HISS gives fluorine substituting for oxygen in amorphous InGaZnO4 generated with a cooling rate of 3 K/ps (remark: a learned potential made the glass; not checked against measurements; a lower hop is often missed; one hop doesn't show how mobile it is) a standard deviation across sites of the lowest single-hop activation energy of F, charge +1 of 0.77 eV.
HSE06 (relaxed in HSE06) predicts that a V_O filled by two H in amorphous In-Ga-O, In:Ga = 1:2 (remark: a learned potential made the glass; not checked against measurements; only 4 of 8 sites gave a value; a larger cell would probably lower r2SCAN's barrier at some sites) has a site-to-site standard deviation of the lowest single-hop barrier from two metal-bound H atoms to one metal-bound H and a hydroxyl group in charge state 0 of 0.24 eV and a SD across sites of the minimum activation barrier for one-step recombination of two metal-bound H into H2 (charge state 0) of 0.51 eV.
HSE06 hybrid DFT gives O_i in a-In-Ga-O (In:Ga = 1:5) (remark: a learned potential made the glass; not checked against measurements; it may sooner change its charge at most sites; a lower hop is often missed) a standard deviation over sites of the lowest single-hop barrier (charge 0, the O-O bond passes to another pair of O) of 0.18 eV.